amorphous Al0.5Ge0.5O1.27N0.32 on GaN | r2SCAN (remark: a learned potential made the glass) | dielectric film density: 3.471 g/cc | gate dielectric optical permittivity ε_opt: 2.926
amorphous AlLuO3 on Si | r2SCAN (remark: a learned potential made the glass; this method failed its lab check) | dielectric film density: 6.543 g/cc | gate dielectric optical permittivity ε_opt: 3.216
amorphous Zn0.7Al0.3O1.15 on top of GaN | r2SCAN (remark: a learned potential made the glass) | dielectric film density: 4.321 g/cc | gate dielectric optical permittivity ε_opt: 3.267
amorphous Ta0.7Al0.3O2.2 on 4H-SiC | r2SCAN (remark: a learned potential made the glass) | dielectric film density: 5.950 g/cc | gate dielectric optical permittivity ε_opt: 3.362
amorphous Sc0.6Sn0.4O1.7 on top of 4H-SiC | r2SCAN (remark: a learned potential made the glass) | dielectric film density: 4.615 g/cc | gate dielectric optical permittivity ε_opt: 3.820
amorphous Al0.5La0.5O0.91N0.39 on top of GaN | r2SCAN (remark: a learned potential made the glass) | dielectric film density: 4.838 g/cc | gate dielectric optical permittivity ε_opt: 4.087
amorphous Y0.7B0.3O1.09N0.27 on top of 4H-SiC | r2SCAN (remark: a learned potential made the glass) | dielectric film density: 4.380 g/cc | gate dielectric optical permittivity ε_opt: 3.746
amorphous Y0.8Sr0.2O1.4 on top of Si | r2SCAN (remark: a learned potential made the glass; this method failed its lab check) | dielectric film density: 4.708 g/cc | gate dielectric optical permittivity ε_opt: 3.617